Rh2Si in Pnma, No. 62
functional: RPBE + defect scattering theory
remark: not checked against measurements; this defect holds the excess only below a site fraction of about 3e-06 at 400 °C
vacancy resistivity per at.% of Si in excess of stoichiometry, dilute limit, for vacant 4c Rh Wyckoff sites with closest neighbor Si at 2.47 Å: 101 μΩ·cm